DFT results

- CdCN₂ (space group R3̄m): DFT-PBEsol (remark: doubtful) hole effective mass (harmonic mean over directions) 0.819 m_0
- Ni₂PdCuSn₄ (space group P3̄m1): SevenNet-l3i5 (machine-learned potential) K0 97 GPa
- Li2Al2SeS3 (space group P1): PET-OMAD-S (machine-learned potential) average volume per atom 20.3 Å³/atom
- Cr4PtPd2Ni3 (space group P4mm): DFT-PBEsol (remark: not the ground state) Debye temperature derived from elastic moduli 466.5 K
- PdHgF₆ (space group R3̄): DFT-r2SCAN (remark: doubtful) hole effective mass (harmonic mean over directions) 3.055 m_0
- HfNi2Ru4Zn (space group Amm2), -1.5% biaxial strain in the (001) plane: PET-OMAD-S (machine-learned potential) average volume per atom 13.3 Å³/atom
- CsGaSe₃ (space group Cc): DFT-HSE06 lattice parameter a 8.471 Å, b lattice parameter 13.18 Å, unit-cell parameter c 6.962 Å, crystallographic density Dx 4.129 g/cc, mean nearest-neighbor separation 2.647 Å, lattice parameter β (conventional cell) 114.5 degrees
- Ti5ZnSi2 (space group I4/mmm): DFT-PBEsol DOS near EF (about ±0.2 eV) 0.987 states/eV per atom
- CrPtF6 (space group P-1), spins alternating (100) planes: HISS largest single-site spin moment (m_max) 2.561 Bohr magnetons
- UPtGa (space group P6̄2m): SevenNet-l3i5 (machine-learned potential) enthalpy of formation -0.64 eV/atom
- CaS₂C₂O₆F₆ (space group R3̄): r2SCAN+D3(BJ) calculated band gap Eg 7.36 eV
- CH4N2Se (space group Pmc21): HSE06+D3 crystallographic density Dx 2.126 g/cc, mean nearest-neighbor separation 1.160 Å, lattice parameter a 8.741 Å, b lattice parameter 5.699 Å, unit-cell parameter c 7.718 Å, avg. 1NN shell distance (Se site) 1.867 Å
- Y4SnBiS2 (space group P2/m): vdW-DF3-opt2 DOS near EF (about ±0.2 eV) 0.452 states/eV per atom
- M'-LuTaO₄, +2% biaxial strain in the (100) plane, other dimensions held: HSE06+BSE (remark: doubtful) ground-state direct-exciton binding energy 1.112 eV, E_opt (first bright exciton) 4.964 eV, RI at 589 nm (incl. excitons) 2.187
- IrSnTe₄ (space group C2): HISS calculated band gap Eg 0.00 eV
- Ta₃O₈ (space group Pmma), -1.5% uniaxial strain along [010]: DFT-HSE06 DOS near EF (about ±0.4 eV) 0.290 states/eV per atom, E_strained − E_unstrained 5.087 meV/atom, axial stress under uniaxial loading (tensile positive) -8.096 GPa
- HfZrV6Ge4 (space group Amm2): DFT-HSE06 (remark: doubtful: the average over energy may be far from the value at the Fermi level itself, and can even change the other way) DOS near EF (about ±0.4 eV) 0.298 states/eV per atom
- MnIn₁₂ (space group Im3̄): DFT-PBEsol total magnetic moment per atom 0.26 μB/atom
- Ga₃AlP₃As (space group Pmm2): PET-MAD-S 1.6 (machine-learned potential) modulus of rigidity (Hill average) 46.54 GPa, isotropic Young's modulus in the Voigt–Reuss–Hill (VRH) scheme 115.6 GPa, Poisson's ratio (Voigt–Reuss–Hill average) 0.242, theoretical Vickers hardness (Hv, empirical model) 7.028 GPa, isotropic aggregate VP 5.835 km s⁻¹, polycrystalline transverse sound velocity 3.406 km s⁻¹
- TaNb (space group Pmm2): PET-OMat-S (machine-learned potential) modulus of rigidity (Hill average) 19.20 GPa, isotropic Young's modulus in the Voigt–Reuss–Hill (VRH) scheme 55.58 GPa, Poisson's ratio (Voigt–Reuss–Hill average) 0.447, isotropic aggregate VP 4.028 km s⁻¹, polycrystalline transverse sound velocity 1.243 km s⁻¹, Debye temperature derived from elastic moduli 160.0 K [experiment: Nb0.5Ta0.5 (alloy, Im-3m): Debye temperature = 261 K]
- AsH3 (space group Ama2): DFT (LDA) (remark: doubtful: it relaxed to a cell whose proportions differ from the given one's by over 8%) calculated direct gap Eg,dir 2.616 eV
- Ga₇P₆Sb (space group R3m): DFT-r2SCAN crystallographic density Dx 4.420 g/cc, mean nearest-neighbor separation 2.373 Å, lattice parameter a 3.920 Å, unit-cell parameter c 67.40 Å, avg. NN distance at the Ga site (4 neighbors) 2.404 Å
- Al₅P₂As₂Sb (space group R3m): DFT-PBEsol enthalpy of formation -0.38 eV/atom
- LaPdCuGa (space group R3m): DFT-PBEsol average volume per atom 19.6 Å³/atom
- Pu (space group P6₃/m): OFR2 (remark: doubtful) calculated band gap Eg 0.00 eV [experiment: Pu (phase not stated): band gap = 0 eV (metallic, no gap)]
- Mg3CdHf4Co6 (space group Pm): HISS DOS near EF (about ±0.4 eV) 0.548 states/eV per atom
- C₂₂H₁₈O₂ (space group P1̄): DFT (LDA) calculated direct gap Eg,dir 1.912 eV
- Pb3GeSe4 (space group I4/mmm), on the lattice of Pb3SnSe4: DFT-r2SCAN strong optical absorption onset E_onset at 10 μm⁻¹ 1.419 eV, optical reflectance for 589 nm light 54.75 %, refractive index at 589 nm 5.732, extinction coefficient k at 589 nm 2.312, refractive index at 193 nm 0.772, extinction coefficient k at 193 nm 1.331
- Sn₃S₅Te (space group P31m): rev-vdW-DF2 average electron effective mass 0.35 m_0
- BeP₂ (space group P2₁/c), -0.5% biaxial strain in the (010) plane: DFT-r2SCAN calculated direct gap Eg,dir 1.251 eV
- MgLa₃Mn (space group Pm3̄m): WC average volume per atom 29.0 Å³/atom
- CsCd4N2As (space group P4/mmm), on the lattice of CsZn4N2As: DFT-r2SCAN optical reflectance for 589 nm light 33.91 %, refractive index at 589 nm 3.742, extinction coefficient k at 589 nm 0.401, refractive index at 193 nm 1.450, extinction coefficient k at 193 nm 1.619